DFT results

chromium substituting for tungsten in a free-standing 2H Janus WSSe single layer by DFT-HSE06 => preferred charge state when the Fermi level lies at the middle of the band gap 0.00 e, highest stable charge state 0.00 e, minimum stable defect charge q_min -1 e
OH on As's site in free-standing monolayer arsenene (buckled honeycomb) by dielectric-dependent range-separated hybrid r2SCAN => preferred charge state when the Fermi level lies at the middle of the band gap 0.00 e, highest stable charge state 1 e, minimum stable defect charge q_min -1 e
freestanding 2H-WSe2 (monolayer, 2% biaxial tensile strain) with one adsorbed Ti atom by r2SCAN+rVV10 => preferred charge state when the Fermi level lies at the middle of the band gap 0.00 e
Zn on In's site beside a vacancy of Se in free-standing monolayer InSe by DFT-HSE06 => preferred charge state when the Fermi level lies at the middle of the band gap 0.00 e, highest stable charge state 1 e, minimum stable defect charge q_min -1 e
MoS2 (2H, freestanding monolayer, 4% biaxial tension) with W in place of one Mo atom by DFT-HSE06 => preferred charge state when the Fermi level lies at the middle of the band gap 0.00 e, only stable defect charge 0.00 e
Ni adatom on free-standing monolayer GaTe by r2SCAN+rVV10 (remark: a further charge may be stable) => preferred charge state when the Fermi level lies at the middle of the band gap 0.00 e
In on P's site in free-standing monolayer phosphorene by DFT-HSE06 (remark: a charge is only barely stable) => preferred charge state when the Fermi level lies at the middle of the band gap 0.00 e, highest stable charge state 0.00 e, minimum stable defect charge q_min -1 e
S_Se in free-standing puckered monolayer GeSe by r2SCAN+rVV10 => preferred charge state when the Fermi level lies at the middle of the band gap 0.00 e
isolated scandium adatom on an unsupported 2H-MoSe2 monolayer by DFT-HSE06 => preferred charge state when the Fermi level lies at the middle of the band gap 1 e, highest stable charge state 2 e, minimum stable defect charge q_min 0.00 e
single Al atom adsorbed on free-standing puckered SnSe monolayer by dielectric-dependent range-separated hybrid r2SCAN => preferred charge state when the Fermi level lies at the middle of the band gap 1 e, highest stable charge state 2 e, minimum stable defect charge q_min -1 e
interstitial H atom located within the sheet of suspended monolayer GaS by DFT-HSE06 => preferred charge state when the Fermi level lies at the middle of the band gap 1 e, highest stable charge state 1 e, minimum stable defect charge q_min -1 e
vanadium on Ti's site in free-standing monolayer TiS3 by rev-vdW-DF2 => preferred charge state when the Fermi level lies at the middle of the band gap 0.00 e
silver adatom on free-standing single-layer 1T-HfS2 by rev-vdW-DF2 => preferred charge state when the Fermi level lies at the middle of the band gap 1 e
Ru_Te defect in a free-standing 2H-MoTe2 monolayer by dielectric-dependent range-separated hybrid r2SCAN => preferred charge state when the Fermi level lies at the middle of the band gap 0.00 e, highest stable charge state 1 e, minimum stable defect charge q_min -1 e
an adatom of N on free-standing monolayer GaSe by DFT-HSE06 (remark: a charge is only barely stable) => preferred charge state when the Fermi level lies at the middle of the band gap 0.00 e, highest stable charge state 1 e, minimum stable defect charge q_min -1 e
complex of substitutional Ga_B and a neighboring H adatom in an isolated h-BN monolayer by rev-vdW-DF2 => preferred charge state when the Fermi level lies at the middle of the band gap -1 e
silicon adatom on free-standing single-layer 1T-SnS2 by dielectric-dependent range-separated hybrid r2SCAN (remark: a further charge may be stable; a charge is only barely stable) => preferred charge state when the Fermi level lies at the middle of the band gap 1 e, highest stable charge state 2 e, minimum stable defect charge q_min -2 e